Compound; System; Functional; Remark; Result
the aqueous cleavage of the Ti-O bond of Ti(OH)3-OTi(OH)3 (a cluster model of TiO2) by HCl; 3 further explicit waters, etchant at 1 mol/L, its parts already together, a path on which the metal first binds the new group; PBE0-D3(BJ)/SMD//B3LYP-D4; "this method missed its lab check; the metal has fewer neighbors than in many solids, so may react far more easily than its film; the metal may hold too few waters; ωB97M-V's barriers on metals are below measured ones; forms with a further bridge, which can be much lower, were left out"; "Gibbs energy of activation at 25 °C taken as the largest increase from the reactants or any preceding minimum 52.1 kJ/mol; log10(k_Eyring/s⁻¹) per bond at 25 °C with 1 mol/L pre-associated etchant 3.7"
F⁻ attack on Si(OH)3-CH(SiH3)2 (a cluster representing SiC or SiCO) with Si–C cleavage in water; associative attack at 1 molar etchant, with 3 more water molecules included explicitly; ωB97M-V/C-PCM//B3LYP-D4; this method missed its lab check; "Gibbs energy of activation at 25 °C taken as the largest increase from the reactants or any preceding minimum 96.4 kJ/mol; log10 of the pseudo-first-order Eyring rate constant per bond in s⁻¹ at 25 °C and 1 mol/L etchant -4.1"